Calculated properties

Compound & Symmetry & System & Theory & Result \\
\hline
NaMoSe$_{3}$ & Pm-3m & - & DFT (PBE) & density of states within about 0.2 eV of the Fermi level 0.711 states/eV per atom \\
ZnCuSi$_{2}$ & Pmn2$_{1}$ & using the CoCuSi$_{2}$ cell parameters & rSCAN & density of states within about 0.2 eV of the Fermi level 0.309 states/eV per atom \\
SrSnTe$_{3}$ & P6$_{3}$/mmc & - & DFT (PBE) & density of states within about 0.2 eV of the Fermi level 0.739 states/eV per atom \\
Fe$_{5}$Pt$_{3}$Ni$_{2}$ & P4/mmm & - & DFT (PBE) & density of states within about 0.2 eV of the Fermi level 0.676 states/eV per atom; spin polarisation near the Fermi level -44.91 %; largest spin moment on one atom 2.770 μB \\